1. regular As-As bond with added 2 H near the interface of Al2O3 on As-terminated GaAs(001), d = 1.0 Å into GaAs, interface 1: upper As-term. GaAs(001)/Al2O3: HISS (remark: one site in one model; shallow levels aren't counted) sole stable charge state within the GaAs band gap 0.00 e